Computed values

r²SCAN+rVV10 gives Ba6Sb2AsN in P21/c a distance between the nearest barium and nitrogen atoms of 2.78 Å, a distance between the nearest barium and arsenic atoms of 3.17 Å and a distance between the nearest barium and antimony atoms of 3.48 Å. DFT (r2SCAN) predicts that Ir<sub>5</sub>W<sub>4</sub>Nb in P4/mmm has a perceptual lightness L* of 80, a CIELAB a* of 0.00, a b* of -1 and a metric chroma C*<sub>ab</sub> of 1. r²SCAN+U shifted to the HSE06 gap predicts that CeOF in P4/nmm has an index of refraction at 589 nm for light polarized perpendicular to the c-axis of 1.84 and a n (E ∥ c, λ = 589 nm) of 1.81. DFT (r2SCAN) gives Zn<sub>15</sub>Rh<sub>2</sub>Sc<sub>2</sub> in R-3m a ρλ product along the least favorable axis of 25.3 ×10⁻¹⁶ Ω m². DFT (r2SCAN) gives V<sub>2</sub>B in I4/mcm an imaginary part of the dielectric constant due to interband transitions at 0.5 eV of 49, an imaginary part of the dielectric constant due to interband transitions at 0.75 eV of 40, an imaginary part of the dielectric constant due to interband transitions at 1 eV of 36, an imaginary part of the dielectric constant due to interband transitions at 1.25 eV of 31, an imaginary part of the dielectric constant due to interband transitions at 1.5 eV of 32 and an imaginary part of the dielectric constant due to interband transitions at 2 eV of 31. DFT (r2SCAN) gives AlB2-type MnB<sub>2</sub> an electric field gradient (EFG) V<sub>zz</sub> at manganese nuclei of 3.40 ×10²¹ V/m², an EFG asymmetry parameter η at the Mn site of 0.00, an absolute value of eQV_zz/h at the manganese nucleus of 27.1 MHz, a position of the highest-frequency peak in the manganese NQR spectrum of 8.13 MHz, an electric field gradient (EFG) V<sub>zz</sub> at boron nuclei of 1.10 ×10²¹ V/m² and an EFG asymmetry parameter η at the B site of 0.00. DFT (r2SCAN) predicts that B2 BePd in Pm-3m has an average Pd Bader charge of -1.53 e and an average Be Bader charge of 1.53 e. DFT (r2SCAN) predicts that Cu<sub>3</sub>Pd<sub>3</sub>B in Fd-3m has a perceptual lightness L* of 82, a CIELAB a* of -4, a b* of 3 and a metric chroma C*<sub>ab</sub> of 5. r²SCAN+rVV10 predicts that In<sub>4</sub>SrSe<sub>7</sub> in Pmn2<sub>1</sub> has a conduction-band effective mass of 0.21 mₑ. DFT (r2SCAN) predicts that MnBeNaSe<sub>3</sub> in Cmcm has a Mn 3d projected DOS at the Fermi level (states/eV per Mn atom) of 0.40 and a Se 4p projected DOS at the Fermi level (states/eV per Se atom) of 0.30. DFT (r2SCAN) predicts that Rh<sub>5</sub>Y<sub>2</sub>GeB<sub>2</sub> in P4/mbm has a real relative permittivity (n² − k²) at 633 nm of 6.7 and an imaginary relative permittivity (2nk) at 633 nm of 18. r²SCAN+U predicts that Ca2Cr2O7 in C2/m has a conduction-band effective mass of 6.60 mₑ.